Calculated properties

r2SCAN+rVV10 gives MgGa2SnAs4 (space group I-42m) (at 600 K) a κL of 7.2 W m⁻¹ K⁻¹, a κL (isotopically pure) of 7.2 W m⁻¹ K⁻¹, a polycrystalline lattice thermal conductivity (100 nm grain size) of 3.8 W m⁻¹ K⁻¹, a thermal diffusivity α (lattice only) of 4.4 mm²/s, a volumetric specific heat at constant volume of 1.64 MJ/(m³ K) and a heat-capacity-weighted anharmonic linewidth (% of frequency) of 1.7. HSE06 with spin–orbit coupling gives hole carriers in Rb2PaF7 (space group C2/c) (remark: The holes are so heavy that they may hop rather than move in bands, which the calculation assumes) a Seebeck coefficient (1e+18 cm⁻³ doping, 900 K) of 813 μV K⁻¹, a Seebeck coefficient (1e+19 cm⁻³ doping, 900 K) of 615 μV K⁻¹, a Seebeck coefficient (1e+20 cm⁻³ doping, 900 K) of 416 μV K⁻¹ and a Seebeck coefficient (1e+21 cm⁻³ doping, 900 K) of 216 μV K⁻¹. r2SCAN predicts that SrLa5F17 (space group P1) has a powder SHG coefficient of 0.16 pm/V, a max. d_SHG (all polarizations parallel) of 0.26 pm/V and a nonlinear optical Miller delta δM of 0.037 pm/V. r2SCAN gives La2Bi2Ti3O12 (space group Fmm2) a Ti–O nearest-neighbor distance of 1.77 Å, a Bi–O nearest-neighbor distance of 2.19 Å and a La–O nearest-neighbor distance of 2.52 Å. r2SCAN with spin–orbit coupling gives free carriers (electrons) in PbTi2O5 (space group Pmmn) a Seebeck coefficient (1e+18 cm⁻³ doping, 300 K) of -637 μV K⁻¹, a Seebeck coefficient (1e+19 cm⁻³ doping, 300 K) of -439 μV K⁻¹, a Seebeck coefficient (1e+20 cm⁻³ doping, 300 K) of -242 μV K⁻¹ and a Seebeck coefficient (1e+21 cm⁻³ doping, 300 K) of -65 μV K⁻¹. r2SCAN with spin–orbit coupling predicts that free carriers (electrons) in MgCdZn2S4 (space group I-42m) has a maximum power factor per unit relaxation time (PF/τ) at 300 K of 1.9 ×10¹⁰ W/(m K² s), a maximum power factor per unit relaxation time (PF/τ) at 600 K of 5.1 ×10¹⁰ W/(m K² s) and a maximum power factor per unit relaxation time (PF/τ) at 900 K of 9.2 ×10¹⁰ W/(m K² s). r2SCAN+rVV10 and r2SCAN gives In4AsP3 (space group P-43m) (remark: signs depend on the cell's orientation) a piezoelectric strain constant d14 of -0.2 pC/N. HSE06 with spin–orbit coupling gives electrons in CrO3 (space group Ama2) (remark: The electrons are so heavy that they may hop rather than move in bands, which the calculation assumes) a Seebeck coefficient (1e+18 cm⁻³ doping, 600 K) of -842 μV K⁻¹, a Seebeck coefficient (1e+19 cm⁻³ doping, 600 K) of -643 μV K⁻¹, a Seebeck coefficient (1e+20 cm⁻³ doping, 600 K) of -445 μV K⁻¹ and a Seebeck coefficient (1e+21 cm⁻³ doping, 600 K) of -245 μV K⁻¹.